DFT results

(001)-oriented ruthenium arsenide surface [Pnma, no. 62], thickness t = 12.7 Å
functional: GGA-PBEsol
mean density of states in a window of roughly ±0.2 eV centred on EF: 0.676 states/eV per atom

HfTiSi2, thin (010)-oriented layer, about 10 Å thick, orientation given in the ordered crystal's axes, with tantalum in place of the outermost hafnium
functional: RPBE
mean density of states in a window of roughly ±0.2 eV centred on EF: 0.653 states/eV per atom
DOS spin polarization near EF: -10.72 %
largest on-site spin moment: 0.222 μ_B

(001)-oriented CoAl2 surface [I4/mmm, no. 139], thickness t = 4.1 Å
functional: GGA-PBEsol
mean density of states in a window of roughly ±0.2 eV centred on EF: 1.282 states/eV per atom

(100)-oriented MnP-type tungsten phosphide surface [Pnma, no. 62], thickness t = 5.7 Å
functional: DFT-LDA
mean density of states in a window of roughly ±0.2 eV centred on EF: 0.538 states/eV per atom

1T-PtSSe, 2D slab, 4 layers thick
functional: GGA-PBEsol
remark: doubtful
mean density of states in a window of roughly ±0.2 eV centred on EF: 0.161 states/eV per atom

titanium disulfide [P-3m1, no. 164], 2D slab, 2 layers thick
functional: vdW-DF2
remark: doubtful: the average over energy may be far from the value at the Fermi level itself, and can even change the other way
mean density of states in a window of roughly ±0.2 eV centred on EF: 0.121 states/eV per atom

(001)-oriented Cu3Al surface [Pmmn, no. 59], thickness t = 9.0 Å
functional: PBE+D4
mean density of states in a window of roughly ±0.2 eV centred on EF: 0.310 states/eV per atom

CsZrBr3 [P6_3/mmc, no. 194]
functional: WC
mean density of states in a window of roughly ±0.2 eV centred on EF: 0.515 states/eV per atom

(110)-oriented VWSi4 surface [C2/m, no. 12], thickness t = 8.8 Å
functional: GGA-PBEsol
mean density of states in a window of roughly ±0.2 eV centred on EF: 0.589 states/eV per atom

fcc lithium
functional: r²SCAN
mean density of states in a window of roughly ±0.2 eV centred on EF: 0.452 states/eV per atom
Fermi-surface average of vF: 8.750 10⁵ m/s

WGeSi, (010) film, about 8 Å thick ({001} on the underlying tetragonal axes)
functional: r2SCAN+rVV10
mean density of states in a window of roughly ±0.2 eV centred on EF: 0.540 states/eV per atom

(100)-oriented HfTi2 surface [C2/m, no. 12], thickness t = 15.9 Å
functional: GGA-PBE
mean density of states in a window of roughly ±0.2 eV centred on EF: 1.283 states/eV per atom

(001)-oriented Ni2GeSi surface [P2_1, no. 4], thickness t = 4.7 Å
functional: GGA-PBE
mean density of states in a window of roughly ±0.2 eV centred on EF: 0.410 states/eV per atom

W5Mo [Cmmm]
functional: GGA-PBEsol
mean density of states in a window of roughly ±0.2 eV centred on EF: 0.503 states/eV per atom

PtPd [C2/m, no. 12]
functional: GGA-PBE
mean density of states in a window of roughly ±0.2 eV centred on EF: 1.976 states/eV per atom
Fermi-surface average of vF: 2.823 10⁵ m/s

(11-20)-oriented TiWN surface [P3m1, no. 156], thickness t = 6.0 Å
functional: GGA-PBE
mean density of states in a window of roughly ±0.2 eV centred on EF: 0.684 states/eV per atom

WP2 [Cmc21], (010) surface, 16.8 Å film
functional: GGA-PBE
mean density of states in a window of roughly ±0.2 eV centred on EF: 0.329 states/eV per atom

Pd4S [P-421c], (100) surface, 7.7 Å film
functional: GGA-PBEsol
mean density of states in a window of roughly ±0.2 eV centred on EF: 0.649 states/eV per atom

VSSe [P3m1, no. 156], 2D slab, 3 layers thick
functional: DFT-LDA
mean density of states in a window of roughly ±0.2 eV centred on EF: 0.802 states/eV per atom

Ni2InSb [Pmn21], (100) surface, 3.8 Å film
functional: AM05
mean density of states in a window of roughly ±0.2 eV centred on EF: 0.754 states/eV per atom

PdSbTe [P213], (001) surface, 10.0 Å film
functional: r²SCAN
mean density of states in a window of roughly ±0.2 eV centred on EF: 0.409 states/eV per atom

(001)-oriented γ-TiCu surface, thickness t = 17.5 Å
functional: r²SCAN
mean density of states in a window of roughly ±0.2 eV centred on EF: 0.878 states/eV per atom

FeCoO4 [P2/m, no. 10]
functional: r2SCAN+rVV10
mean density of states in a window of roughly ±0.2 eV centred on EF: 0.262 states/eV per atom
DOS spin polarization near EF: -97.36 %
largest on-site spin moment: 2.215 μ_B

TiTaAl4 [Amm2], (010) surface, 3.9 Å film
functional: GGA-PBE
mean density of states in a window of roughly ±0.2 eV centred on EF: 0.711 states/eV per atom